Calculated properties

r2SCAN+rVV10 predicts that rhombohedral Cd₃TeO₆ (R-3, rhombohedral) has a density of 7.18 g/cm³ and a cohesive energy of 3.68 eV/atom. r²SCAN gives a (100)-oriented surface of tetragonal Ca₂MgMn₂O₂N₂ (I4/mmm, tetragonal) a surface energy of 0.95 J/m². r²SCAN gives cubic Ca₃Sn (Pm-3m, cubic) a bulk modulus of 32 GPa. PBEsol+U+V (U and V by linear response) predicts that CuCr2O4 (I41/amd) (element: Cu) has a band gap by PBEsol+U+V of 2.13 eV. r²SCAN predicts that a (112)-oriented surface of orthorhombic NaCaBiO₄ (Pnma, orthorhombic) has a surface energy of 0.95 J/m². r²SCAN gives a (210)-oriented surface of cubic Ta₂ReOs₃Al₂ (Pn-3m, cubic) a surface energy of 3.40 J/m². HSE06 with spin-orbit coupling predicts that rhombohedral Pb₂AsI (R-3m, rhombohedral) has a narrowing of HSE06's band gap by spin-orbit coupling of 0.00 eV and a band gap by HSE06 without spin-orbit coupling of 0.00 eV. r²SCAN gives cubic Mn₃PdC (Pm-3m, cubic) a magnetic moment of 0.00 μB per atom. r2SCAN+rVV10 predicts that monoclinic Ru₂Ag₃As₅ (C2/m, monoclinic) has a formation energy of -0.12 eV per atom. AFQMC on cohesion (against r2SCAN) gives MgGe(BO3)2 (R-3) a correction by AFQMC to the cohesive energy of -0.02 eV per atom. r²SCAN gives orthorhombic Cr₅Ge (Immm, orthorhombic) a magnetic moment of 0.33 μB per atom. r²SCAN gives monoclinic KSb₃S₆ (C2/c, monoclinic) a volume of 26.4 Å³ per atom. r²SCAN predicts that orthorhombic AlTiTaN₄ (Imma, orthorhombic) has a volume of 10.9 Å³ per atom. r²SCAN gives trigonal CaMg₈Tc(CN₂)₁₀ (P-3m1, trigonal) (remark: the magnetic order is undecided) a magnetic moment of 0.03 μB per atom. r2SCAN+U gives Ni3NbO6 (P21/c) a calculated least direct gap of 1.14 eV. r²SCAN gives cubic BaSc₂O₄ (Fd-3m, cubic) a magnetic moment of 0.00 μB per atom. r²SCAN predicts that monoclinic TiTaCr (C2, monoclinic) has a density of 9.62 g/cm³, an energy above competing phases of 51 meV/atom, a cohesive energy of 5.33 eV/atom and a states at Fermi level of 0.74 per eV per atom. r²SCAN predicts that monoclinic BaRe₂O₇ (C2/c, monoclinic) has a magnetic moment of 0.00 μB per atom. r²SCAN gives the (0001) surface of Li2In3Bi3 (R3m) a surface energy of 0.30 J/m². r²SCAN gives tetragonal NiPd₅Hg₄ (P4/mmm, tetragonal) a density of 13.93 g/cm³, an energy above competing phases of 36 meV/atom, a cohesive energy of 2.86 eV/atom and a states at Fermi level of 0.36 per eV per atom. r²SCAN gives monoclinic BaMg₂Sc₂N₄ (C2/m, monoclinic) a formation energy of -1.39 eV per atom. r2SCAN+rVV10 gives rhombohedral SrSn₂Sb₂ (R-3m, rhombohedral) a shear modulus of 29 GPa and a Young's modulus of 70 GPa. r2SCAN+rVV10 predicts that orthorhombic InSbO₃ (Pnma, orthorhombic) has a volume of 14.3 Å³ per atom. r²SCAN gives Sr3BiO5 (P4/mmm) a calculated band gap of 0.37 eV.